DFT results

K<sub>3</sub>NaS<sub>4</sub>Ti in No. 215, in the NaAg<sub>3</sub>TiS<sub>4</sub> lattice by DFT-PBEsol (remark: without LO-TO splitting) -> top optical phonon 472 cm⁻¹
AlCa<sub>2</sub>O<sub>6</sub>Ta in No. 225 by DFT-r2SCAN -> volume 11 Å³ per atom
Au<sub>3</sub>LiY<sub>4</sub> in No. 123 by AM05 -> volume 23 Å³ per atom
CGe<sub>2</sub>Si<sub>2</sub>Sn in No. 1 by PET-OMAD-S (machine-learned potential) -> transverse speed of sound in a polycrystal 3.193 km/s, elastic Debye temperature 396.6 K
Zn5Se4Te in I-4m2, +1% biaxial strain in the (100) plane by DFT-HSE06 (remark: without LO-TO splitting) -> top optical phonon 233 cm⁻¹
Ag<sub>5</sub>In in No. 155 by DFT (LDA) -> volume 17 Å³ per atom
ordered Mg<sub>0.6</sub>Zn<sub>0.4</sub>O in No. 166 by DFT-HSE06 (remark: without LO-TO splitting) -> top optical phonon 675 cm⁻¹
AgAuMg<sub>2</sub> in No. 119 by DFT-r2SCAN -> density of states within about 0.2 eV of the Fermi level 0.194 states/eV per atom, mean Fermi velocity 11.42 10⁵ m/s, Drude plasma energy (mean over directions) 6.548 eV, Drude plasma energy (in the basal plane) 7.156 eV, Drude plasma energy (along c) 5.121 eV, resistivity times mean free path, ρλ (mean over directions) 14.25 10⁻¹⁶ Ω m²
Al<sub>2</sub>CaLa in No. 225 by DFT-r2SCAN -> electrons' mean free path at 300 K 3.250 nm
Ge<sub>3</sub>S<sub>6</sub>Sb<sub>2</sub> in No. 160 by rVV10 -> lowest optical phonon at the zone centre (negative if imaginary) 30.15 cm⁻¹
CaAl2ZrO6 in R3 by MACE-MPA-0+D3(BJ) (machine-learned potential) -> lowest optical phonon at the zone centre (negative if imaginary) 171.1 cm⁻¹
bismuth niobate in No. 15, -2% biaxial strain parallel to (001) by DFT-HSE06 -> lattice constant a 7.002 Å, lattice constant b 11.02 Å, lattice constant c 5.055 Å, density 7.892 g/cm³, mean distance to the nearest neighbour 1.973 Å, shortest distance from Bi to its first shell of neighbours 2.333 Å [experiment: unstrained BiNbO4 (phase not stated): density = 7.297 g/cm³ (from XRD lattice parameters)]
RhPtAl2 in Cmmm by mBEEF -> energy of formation -1.2 eV per atom
BaCaAgBi in F-43m by r²SCAN+D3(BJ) (remark: doubtful: the gap is so narrow that the bands may be crossed or inverted) -> computed smallest direct gap 0.628 eV
CsF<sub>7</sub>GaLu in No. 38 by SevenNet-0 (machine-learned potential) -> energy of formation -3.2 eV per atom
As<sub>2</sub>CsCuK<sub>2</sub>Rb in No. 160 by DFT-PBEsol -> net moment 0.1 μB per atom